Computed values

Task: estimate the DFT-HSE06 result for the (010) surface of GeSiO4 in Cmmm (12.3 Å film).
Answer: E$_{vac}$ − E$_{VBM}$ 9.0 eV

Q: What does DFT (LDA) give for a substitutional Fe impurity at the Ga site in β-GaSe in P6$_{3}$/mmc (1 in 16) (remark: doubtful: the moment doesn't fit the electron count, so bands are partly filled on this k-mesh)?
A: The total magnetization of the cell is 3.542 μ_B and the maximum site-projected spin moment is 3.096 μ_B.

Task: estimate the DFT (LDA) result for a neutral H interstitial defect in Bi$_{3}$Pd$_{2}$Ba in R$\bar{3}$m (24-atom cell).
Answer: electronic density of states near the Fermi level (within about 0.4 eV) 0.402 states/eV per atom

Task: estimate the PBEsol+D3(BJ) result for SnAl$_{5}$Ca$_{2}$Sr$_{3}$ in P$\bar{6}$m2.
Answer: electronic density of states near the Fermi level (within about 0.4 eV) 0.427 states/eV per atom

Task: estimate the DFT-r2SCAN result for a substitutional Li impurity at the Nb site in NbO in Pm$\bar{3}$m (16.7% Li).
Answer: lattice parameter a 4.174 Å, average distance from the dopant site to its 4 nearest neighbors 2.101 Å and ΔV/V (per-atom volumes) -3.104 %

Q: What does DFT-r2SCAN give for a neutral Mg vacancy (8-fold site) in Mg4Rh2AuCu in R-3m (32-atom cell)?
A: The average outward relaxation of the first-neighbor shell around the defect is -0.079 Å and the largest displacement of a host atom is 0.124 Å.

Q: What does r²SCAN+rVV10 give for a 2D form of alpha-RuI$_{3}$ in R$\bar{3}$ (1 layer)?
A: The work function Φ is 5.5 eV.

Q: What does DFT-PBEsol give for the (110) surface plane of ZnFeTi$_{4}$ in P4/mmm (4.2 Å film)?
A: The surface energy per unit area is 2.1 J m⁻².